First-principles data

formula  space group  case  theory  remark  result
In-Ga-Zn oxide (amorphous, 1:4:1 metal atomic ratio)  -  H atom (of a hydroxyl; nearest O at 1.014 and 1.55 Å; its O has Ga at 1.85 Å (which has 4 O), Ga at 2.10 Å (5 O), In at 2.37 Å (5 O)) at interstitial H (charge -1; as a hydroxyl; nearest metals Ga at 2.2 Å, Ga at 2.7 Å, Ga at 2.7 Å, Ga at 2.8 Å and In at 3.0 Å)  HSE06 on r2SCAN geometries  such values missed their lab check, which had only other elements; a learned potential made the glass; metals trap two of the electrons, and in HSE06 such forms are almost never as stable as charge +1; includes a lasting rearrangement of the glass  quadrupole coupling C_Q of ²H 0.168 MHz; field-gradient asymmetry η 0.08
reaction Si2Cl6* → 2 SiCl3* on Ni/Si-terminated NiSi(111) precovered with 7.8 Ni per nm²  -  1.16 nm² of surface per periodic cell  r2SCAN+rVV10//rev-vdW-DF2  the same calculation in rev-vdW-DF2 missed its lab check on clean surfaces' barriers; the path may rise further; only an estimate, as no saddle converged; the top lies below the separated reactants or products  energy of the transition state relative to the gas-phase reactant -1.56 eV
bulk LiF  Fm-3m  etch reaction LiF(s) + NH3(g) → Li(NH2)(g) + HF(g)  rev-vdW-DF2//r2SCAN+rVV10  only r2SCAN+rVV10 has a lab check's verdict  overall reaction energy per atom removed 4.36 eV
solid Al2(C11H23NO3)2(Me)2 (C11H23NO3 has SMILES COCCN(CC(C)(C)[O-])CC(C)(C)[O-])  -  molecular crystal, space group P-1, 1 formula unit per primitive cell  rev-vdW-DF2  -  density 1.262 g/cm³; lowest optical phonon wavenumber at Γ 59 cm-1
interstitial Cl in amorphous In-Zn oxide (In:Zn = 2:1)  -  Fermi level at the conduction band minimum, against ½Cl2  DFT (r2SCAN)  a learned potential made the glass; not checked against measurements  standard deviation over sites of the formation energy (charge -1) 0.25 eV
gas-phase proton-transfer reaction TaBr$_{5}$ + PH$_{3}$ → Ta(PH$_{2}$)Br$_{4}$ + HBr  -  -  PBE0-D3(BJ)//ωB97X-D3(BJ)  the same calculation in ωB97M-V missed its lab check on activation energies; the saddle lies below the separated products  activation enthalpy at 298 K (from separated reactants, singlet path) 68.1 kJ/mol
bare (0001)-oriented β-Si$_{3}$N$_{4}$ surface  -  C atom (bonded to 3 H and C; 4.3 Å above the adsorbate-free surface's top heavy atom; one of 2 alike) of intact adsorbed SiH3(NiPr2), adsorbate coverage of 0.67 per nm²  r2SCAN ΔSCF on r2SCAN+rVV10 geometries  its lab check passed, but had no case like this; the surface is metastable, as it has a lower form; at best metastable, as a reacted form is lower  core-level C 1s binding energy (from the vacuum level of the adsorbate-free surface, calibrated to one measured line) 291.21 eV
amorphous indium zinc oxide with an atomic In:Zn ratio of 1:2  -  In atom (bonded to 7 O; to 6 O without the defect; 3.10 Å from the defect) at an O vacancy holding two H (charge +2; as one H on metal and a hydroxyl; the missing O was bonded to 1 In and 3 Zn; nearest metals Zn at 1.9 Å, Zn at 2.0 Å, In at 2.2 Å, Zn at 2.2 Å and Zn at 2.8 Å)  DFT (r2SCAN)  such values missed their lab check, which had only other elements; a learned potential made the glass  quadrupole coupling C_Q of ¹¹⁵In -179 MHz; field-gradient asymmetry η 0.84
hexagonal GaN  -  lithium–hydrogen defect pair ($\mathrm{Li_{Ga}}$–$\mathrm{H_{i}}$), charge +1, spin 1, about Cs symmetry, nucleus: Ga with 4 N at 1.91 to 1.99 Å and 1 Li at 2.59 Å, 1.99 Å from the atom with the most spin, mean of 2 alike  PBEsol on HSE06 geometries  -  quadrupole coupling eQVzz/h of ⁶⁹Ga 14.0 MHz; net spin on the atom (in its Voronoi cell) 0.001 electrons
H_i in the interfacial region of HfO$_{2}$ on Si(001)  -  0.2 Å into the Si from interface 1, the upper (001) face of Si against HfO2, bonded to 1 O at charge +1, bonded to 2 Hf at charge -1, Fermi level at the VBM of Si, against H2 molecules  HISS  one site in one model; its depth differs with its charge; not checked against measurements  formation energy (charge +1) -1.45 eV; formation energy (charge -1) 1.89 eV
hydroxyl-covered monoclinic ZrO$_{2}$($\bar{1}$11) with a bridging OH density of 4.5 × 10¹⁴ cm⁻²  -  surface Zr atom (bonded to 6 O, and to O of the adsorbate; 1.5 Å below the adsorbate-free surface's top heavy atom; one of 2 alike) beside reacted 2,2,6,6-tetramethyl-3,5-heptanedione (enol) (split into C11H19O2 (on Zr) and H (on O)), adsorbate coverage of 0.56 per nm²  r2SCAN ΔSCF on r2SCAN+rVV10 geometries  its lab check passed, but had no case like this; other products may be lower; less sure for a transition metal in a compound  core-level Zr 3d5/2 binding-energy shift (relative to the substrate's own line) 0.01 eV; initial-state part of the Zr 3d5/2 shift (relative to the substrate's own line) -0.02 eV; final-state (screening) part of the Zr 3d5/2 shift (relative to the substrate's own line) 0.03 eV
4H-SiC  -  rhodium replacing silicon ($\mathrm{Rh_{Si}}$), 4H polytype, charge +1, on the Si site with 4 C at 1.89 to 1.90 Å, atom: Rh with 4 C at 1.97 to 2.00 Å, part of the defect  DFT (r2SCAN)  -  Bader charge of Rh (ground state) 0.55 e
Cl-adsorbed Pd(111) (θ = 7.6 Cl/nm², initially adsorbate-free surface)  -  reaction Cl(g) → Cl(surface), simulation cell with a 0.79 nm² cross-section parallel to the surface  rev-vdW-DF2//r2SCAN+rVV10  r2SCAN+rVV10 missed its lab check; its electronic state is in doubt; r2SCAN+rVV10's magnetism here may be an artefact  mean reaction energy (from zero up to this coverage) -2.88 eV
amorphous Ga-Zn oxide (Ga:Zn = 1:1)  -  O atom (bonded to 3 Zn at 1.88 to 1.94 Å), defect-free, quenched sample 8  r2SCAN with semicore states  such values missed their lab check; a learned potential made the glass  quadrupole coupling C_Q of ¹⁷O 5.70 MHz
corundum (Al$_{2}$O$_{3}$)  -  hafnium–oxygen defect pair ($\mathrm{Hf_{Al}}$–$\mathrm{O_{i}}$), charge 0, spin 1/2, about C1 symmetry, nucleus: O with 3 Al at 1.79 to 1.99 Å and 1 Hf at 2.00 Å, 3.77 Å from the atom with the most spin  DD-PBE0 on HSE06 geometries  this charge is never the stable one  isotropic ¹⁷O hyperfine coupling a -10.1 MHz; axial ¹⁷O hyperfine coupling b (A∥ = a + 2b) -5.77 MHz; quadrupole coupling eQVzz/h of ¹⁷O 2.66 MHz; net spin on the atom (in its Voronoi cell) 0.029 electrons
amorphous indium gallium oxide with an atomic In:Ga ratio of 2:1  -  In atom (bonded to 6 O; 3.79 Å from the defect) at an O vacancy holding two H (charge 0; as two H on metals; the missing O was bonded to 1 In and 2 Ga; nearest metals Ga at 1.9 Å, Ga at 2.0 Å, In at 2.5 Å, In at 3.1 Å and In at 3.3 Å)  DFT (r2SCAN)  such values missed their lab check, which had only other elements; a learned potential made the glass  quadrupole coupling C_Q of ¹¹⁵In -231 MHz; field-gradient asymmetry η 0.77